Crystal & Space group & Functional & Remark & Net moment [μB/atom] \\
\hline
WNi3P4 & P-6m2 & r²SCAN+rVV10 & - & 0.00 \\
Li4AgTiSi2O9 & P4mm & DFT-r2SCAN & - & 0.00 \\
BaYO(BO3) & Amm2 & DFT-r2SCAN & - & 0.00 \\
Al2NbO5 & P2_1/c & r²SCAN+rVV10 & - & 0.00 \\
FeIr3 & P6_3/mmc & DFT-r2SCAN & - & 0.00 \\
Ta2ON2 & Pnma & DFT-r2SCAN & - & 0.00 \\
Y3Ni6N & C2/m & DFT-r2SCAN & the magnetic order is undecided & 0.14 \\
Fe2RuPdP4 & P-1 & r²SCAN+rVV10 & the magnetic order is undecided & 0.00 \\
half-Heusler MgCuSb & F-43m & DFT-PBEsol & - & 0.00 \\
BaInAlSi & P1 & DFT-r2SCAN & - & 0.00 \\
Th3Mn9Fe2B4 & P6/mmm & DFT-r2SCAN & - & 1.54 \\
rock-salt magnesium oxide & - & DFT-r2SCAN & - & 0.00 \\
TiSn2 & P4/mmm & DFT-r2SCAN & - & 0.00 \\
BaAu3GaS4 & Pc & DFT-r2SCAN & - & 0.00 \\
LiMgCo2Mn4S8 & P-42m & DFT-r2SCAN & - & 0.81 \\
Li4Mn2(CO3)3(O2)3 & R3c & r²SCAN+U & - & 0.00 \\
MgAl2Se4 & P2 & r²SCAN+rVV10 & - & 0.00 \\
NiB3 & P2_1 & DFT-r2SCAN & - & 0.00 \\
TaMn4Al4Si6 & I4/mmm & DFT-r2SCAN & - & 0.00 \\
YInTeSe & R3m & rev-vdW-DF2 & - & 0.00 \\
In2SiSe5 & Pc & r²SCAN+rVV10 & - & 0.00 \\
FeBrCl2 & C2/c & r²SCAN+U+rVV10 & - & 0.00 \\
Mn4Hg & I4/m & DFT-r2SCAN & - & 0.00 \\
CuFeO(OH)2F & P-1 & r²SCAN+U+rVV10 & - & 0.00 \\
InMo3N5 & P-1 & DFT-r2SCAN & - & 0.00 \\
Y3Sn & P63/mmc & DFT-r2SCAN & - & 0.59 \\
AlTi4N3 & P6_3/mmc & DFT-r2SCAN & - & 0.00 \\
CrFe2NiB4 & Pmma & DFT-r2SCAN & the magnetic order is undecided & 0.56 \\
Mn2VS3 & Pmmn & r²SCAN+rVV10 & - & 0.00 \\
Zr2Fe3Os & P6_3/mmc & r²SCAN+rVV10 & the magnetic order is undecided & 1.01 \\
Ti6MnGe & P21/m & DFT-r2SCAN & - & 0.00 \\
MgAl2SbAsSe4 & R3m & vdW-DF3-opt2 & - & 0.00 \\